Computed values

1. rhombohedral magnesium monoxide (MgO) (R-3m): DFT (r2SCAN) electron band mass 0.49 m0
2. KYF4 (P31): DFT (r2SCAN) electron band mass 0.60 m0
3. double perovskite Ca2ScSbO6: DFT (r2SCAN) electron band mass 0.79 m0
4. monoclinic K3BAs2 (C2/c): r2SCAN+rVV10 electron band mass 0.70 m0
5. triclinic ZnCrP2O7 (P-1): r2SCAN+U electron band mass 3.10 m0
6. orthorhombic Ba2MgBi2 (Cmc21): r2SCAN+rVV10 electron band mass 0.21 m0
7. Li2MnCrF6 (P1): r2SCAN+U electron band mass 13.00 m0
8. monoclinic SrGeN2 (C2/c): DFT (r2SCAN) electron band mass 0.52 m0
9. monoclinic Li4HfVO6 (C2): r2SCAN+U electron band mass 11.00 m0
10. monoclinic BaLaF5 (C2/c): DFT (r2SCAN) electron band mass 44.00 m0
11. rhombohedral BaSr2Np3N8 (R3m): DFT (r2SCAN) electron band mass 4.60 m0
12. monoclinic dicalcium diborate (Ca2B2O5) (P21/c): DFT (r2SCAN) electron band mass 0.56 m0
13. orthorhombic AuAsS (Pca21): r2SCAN+rVV10 electron band mass 0.40 m0
14. tetragonal ordered Cs0.25K0.75H (I4/mmm): r2SCAN+rVV10 electron band mass 0.54 m0
15. monoclinic C4H5CuN2S3 (P21/c): r2SCAN+rVV10 electron band mass 5.00 m0
16. trigonal K2LiCoCl6 (P-3m1): r2SCAN+U+rVV10 electron band mass 2.30 m0